First-principles data

r2SCAN on HSE06 geometries predicts that zirconium replacing silicon adjacent to a copper interstitial (Zr$_\text{Si}$–Cu$_\text{i}$) in alpha-quartz SiO$_{2}$ [P3$_{2}$21] (charge +2, spin 1/2, about C1 symmetry, nucleus: O with 2 Si at 1.62 to 1.65 Å, 2.62 Å from the atom with the most spin) has a C$_{Q}$(¹⁷O) of -4.68 MHz and a Voronoi spin population of the atom of 0.017 electrons. r2SCAN+rVV10 gives a metal-ferroelectric-metal stack of (001)-oriented Pca2_1 HfO$_{2}$ and Si-terminated WSi$_{2}$(001) at zero bias (8 cation planes thick, tetragonal WSi2 strained to fit the film, abrupt single-domain model, polarization counted from cubic fluorite, polarized from bottom to top, with one O moved from the film's outermost layer into the electrode at the top interface, one per 52 Å², neutral cell) (remark: this method missed its lab check) an energy to transfer that O atom into the electrode of 4.76 eV. optB86b-vdW on r2SCAN geometries predicts that niobium diffusion via vacancies in IrAl [Pm$\bar{3}$m] (replacing aluminum, with an aluminum-site vacancy as its partner) (remark: not checked against measurements; may not be converged with the cell's size) has a solute–vacancy binding enthalpy at 0 K (positive when the pair is bound) of 0.25 eV. r2SCAN+rVV10 on r2SCAN geometries gives Ti interstitial in a-Ga$_{2}$O$_{3}$ (charge state q = +4, arithmetic mean over cells) (remark: not checked against measurements; a learned potential made the glass; a lower path may be missing) a migration energy barrier to a distance of 10 Å, referenced to the lowest site of 5.10 eV.